With one-shot HSE06 on r2SCAN+rVV10 orbitals and geometries, we obtain for an m-Hf0.5Zr0.5O2 (-101) slab in vacuum (P21/c, 8 cation layers) (Hf/Zr on alternate atomic planes, both surfaces substituted, each with 1 × (3 O → 2 N) per 35 Å² cell) (remark: not checked against measurements) an E_surf (mean of both faces, relative to the crystal and free NH3 and H2O at 0 K) of 3.23 J/m², a total energy referenced to the monoclinic (P21/c) bulk crystal and isolated NH3 and H2O at T = 0 K of 881.5 meV per cation, a ΔE_rxn for the bare film reacting with NH3 to release H2O, per 3 O exchanged for 2 N (negative = exothermic) of 3.959 eV and an ionization potential change ΔI compared with the bare slab (bulk valence band top to vacuum level, both faces averaged) of 0.27 eV.